First-principles data

Q: What does G₀W₀@r2SCAN (with r2SCAN's spin-orbit coupling added) give for double perovskite WCa3O6?
A: The theoretical spin-orbit-corrected G0W0 minimum direct gap is 5.42 eV and the lowest direct bandgap relative to the fundamental bandgap (one-shot GW with spin-orbit interaction) is 0.22 eV.

Q: What does G₀W₀@r2SCAN (with r2SCAN's spin-orbit coupling added) give for SnMgNa2Te4 (I-42m)?
A: The theoretical spin-orbit-corrected G0W0 minimum direct gap is 2.02 eV and the lowest direct bandgap relative to the fundamental bandgap (one-shot GW with spin-orbit interaction) is 0.00 eV.

Q: What does G₀W₀@r2SCAN (with r2SCAN's spin-orbit coupling added) give for BiMgO2Cl (Cmcm)?
A: The theoretical spin-orbit-corrected G0W0 minimum direct gap is 5.37 eV and the lowest direct bandgap relative to the fundamental bandgap (one-shot GW with spin-orbit interaction) is 0.41 eV.

Task: estimate the G₀W₀@r2SCAN (with r2SCAN's spin-orbit coupling added) result for Ruddlesden-Popper Ba2PbO4 (I4/mmm).
Answer: theoretical spin-orbit-corrected G0W0 minimum direct gap 3.33 eV and lowest direct bandgap relative to the fundamental bandgap (one-shot GW with spin-orbit interaction) 0.63 eV